Calculated properties

Al5FeNi in Amm2 was studied in DFT-r2SCAN, where its average QTAIM charge of Fe equals -4.94 e.

Within DFT-r2SCAN, Be2GeN4Si in I-4 (remark: signs depend on the cell's orientation) is found to have an ionic contribution to the electro-optic coefficient r51 of 0.04 pm/V, an ionic contribution to the electro-optic coefficient r63 of -0.46 pm/V, an ionic contribution to the electro-optic coefficient r13 of -0.01 pm/V and an ionic contribution to the electro-optic coefficient r41 of -0.54 pm/V.

Within r2SCAN with spin–orbit coupling, InMnS3Sc in Cmcm is found to have a manganese orbital moment m_orb for the [0.10 1 0] spin direction of 0.008 μ_B and a manganese orbital moment m_orb for the [1 −0.01 0] spin direction of 0.007 μ_B.

The (001) face of FeI2 in C2/m (I-terminated, with Fe beneath, from the bulk band edges) was studied in DFT-HSE06, where its surface ionization potential equals 6.56 eV.

La2NiO4 in P42/ncm was studied in DFT-r2SCAN, where its maximum magnon velocity v_max equals 63 km s⁻¹ and its slowest magnon speed equals 0.52 km s⁻¹.

Ca7Pt4Sn13 in P4/m was studied in DFT-r2SCAN, where its EFG tensor eigenvalue Vzz for Pt equals -7.66 ×10²¹ V/m² and its EFG asymmetry parameter η at the Pt site equals 0.30.

IrMgSi2 in Cmcm was studied in DFT-r2SCAN, where its unsigned quadrupole coupling constant (QCC) of Ir equals 229 MHz and its highest ν_NQR(Ir) equals 115 MHz.

A V_Sb center in ordered AlSb0.75As0.25 in P-43m was studied in DD-RSH-CAM, where its trap level Et − Ev (3+/+) equals 0.04 eV, its trap depth Ec − Et (3+/+) equals 1.44 eV, its trap level Et − Ev (+/−) equals 0.64 eV and its trap depth Ec − Et (+/−) equals 0.84 eV.